DFT results

| crystal | system | method | remark | ⁶⁷Zn C_Q [MHz] | EFG tensor asymmetry |
|---|---|---|---|---|---|
| low-density a-InGaZnO4 model with ρ = 5.53 g·cm⁻³ | Zn atom (bonded to 4 O; 2.87 Å from the defect) at interstitial H (charge +1; as a hydroxyl; nearest metals Ga at 2.4 Å, In at 2.7 Å, Ga at 2.8 Å, Zn at 2.9 Å and In at 3.5 Å) | r2SCAN | such values missed their lab check; a learned potential made the glass | 26.3 | 0.33 |